DFT results

| Formula | Case | Functional | Remark | Mean ICOHP of the intact back bonds to Al before the modification (surface Al bonded to 1 Cl of the added atoms) [eV] | Mean ICOHP of the intact back bonds to Al after the modification (surface Al bonded to 1 Cl of the added atoms) [eV] |
|---|---|---|---|---|---|
| initially clean Al(110) after adsorption of 2.2 Cl atoms per nm² | 0.90 nm^2 surface supercell | r2SCAN+rVV10 | from a provisional projection | -2.21 | -1.91 |